Calculated properties

Compound & Symmetry & System & Theory & Remark & Dissociative adsorption barrier of gas-phase H$_2$ (RPBE) [eV] & RPBE transition-state energy for H$_2$ dissociation [eV] \\
\hline
orthorhombic Ca$_2$SnO$_4$ (calcium orthostannate) & Pbam & (111) face & RPBE & on (111), nearest to Ca and O & 0.21 & 0.21 \\